r2SCAN+rVV10 on rev-vdW-DF2 geometries predicts that an ordered monolayer of the phosphonic acid C6H6F9O3P (R-PO(OH)2 → RPO3H* + ½ H2, R = 1H,1H,2H,2H-perfluorohexyl) on bare Al(111) (remark: not checked against measurements; a thicker slab binds a little more weakly; a small difference, which magnifies errors) has a ΔE_rxn per additional molecule for a coverage change from 2.42 to 2.90 nm⁻² (exothermic if negative) of -2.7 eV and a ΔE_rxn per additional molecule for a coverage change from 2.90 to 3.63 nm⁻² (exothermic if negative) of -3.8 eV.
optB88-vdW on rev-vdW-DF2 geometries gives an ordered monolayer of the amine C6H7N (R-NH2 → RNH2*, R = phenyl) on clean Cu(110) (remark: not checked against measurements; a thicker slab binds a little more weakly; a small difference, which magnifies errors) a ΔE_rxn per additional molecule for a coverage change from 3.19 to 3.72 nm⁻² (exothermic if negative) of -1.2 eV and a ΔE_rxn per additional molecule for a coverage change from 3.72 to 4.46 nm⁻² (exothermic if negative) of -0.8 eV.
optB88-vdW on rev-vdW-DF2 geometries gives an ordered monolayer of the carboxylic acid C12H24O2 (R-COOH → RCOO* + ½ H2, R = undecyl) on clean Ag(111) (remark: not checked against measurements; a small difference, which magnifies errors) a ΔE_rxn per additional molecule for a coverage change from 3.97 to 4.63 nm⁻² (exothermic if negative) of -1.5 eV and a ΔE_rxn per additional molecule for a coverage change from 4.63 to 5.56 nm⁻² (exothermic if negative) of -2.1 eV.
rev-vdW-DF2 gives an ordered monolayer of the alcohol C10H5F17O (R-OH → RO* + H*, R = 1H,1H,2H,2H-perfluorodecyl, H* on a surface anion) on clean β-Ga2O3(010) slab (remark: not checked against measurements; the uncoated surface has a lower, rebuilt form; a small difference, which magnifies errors; at one density or more, includes a rearrangement of the surface) a ΔE_rxn per additional molecule for a coverage change from 1.46 to 2.91 nm⁻² (exothermic if negative) of -2.2 eV.
BEEF-vdW on rev-vdW-DF2 geometries gives an ordered monolayer of the carboxylic acid C13H23F3O2 (R-COOH → RCOO* + H*, R = 12,12,12-trifluorododecyl, H* on a surface anion) on clean (10-10) facet of AlN (remark: not checked against measurements; a small difference, which magnifies errors) a ΔE_rxn per additional molecule for a coverage change from 2.59 to 3.24 nm⁻² (exothermic if negative) of -5.5 eV and a ΔE_rxn per additional molecule for a coverage change from 3.24 to 4.32 nm⁻² (exothermic if negative) of -2.6 eV.
BEEF-vdW on rev-vdW-DF2 geometries predicts that an ordered monolayer of the carboxylic acid C12H24O3 (R-COOH → RCOO* + ½ H2, R = 11-hydroxyundecyl) on bare Ir(111) (remark: not checked against measurements; a thicker slab probably binds a little more strongly; a small difference, which magnifies errors) has a ΔE_rxn per additional molecule for a coverage change from 3.93 to 4.49 nm⁻² (exothermic if negative) of -1.2 eV and a ΔE_rxn per additional molecule for a coverage change from 4.49 to 5.24 nm⁻² (exothermic if negative) of -0.1 eV.
optB88-vdW on rev-vdW-DF2 geometries gives an ordered monolayer of the thiol C12H23F3S (R-SH → RS* + ½ H2, R = 12,12,12-trifluorododecyl) on bare NiAl(110) (remark: not checked against measurements; a small difference, which magnifies errors) a ΔE_rxn per additional molecule for a coverage change from 2.89 to 3.46 nm⁻² (exothermic if negative) of -2.5 eV and a ΔE_rxn per additional molecule for a coverage change from 3.46 to 4.33 nm⁻² (exothermic if negative) of -2.0 eV.
rev-vdW-DF2 predicts that an ordered monolayer of the amine C4H11N (R-NH2 → RNH2*, R = butyl) on clean Au(111) (remark: not checked against measurements; without the herringbone reconstruction; a small difference, which magnifies errors; at one density or more, not every molecule is bonded to the surface) has a ΔE_rxn per additional molecule for a coverage change from 3.92 to 4.58 nm⁻² (exothermic if negative) of 0.3 eV and a ΔE_rxn per additional molecule for a coverage change from 4.58 to 5.49 nm⁻² (exothermic if negative) of -1.5 eV.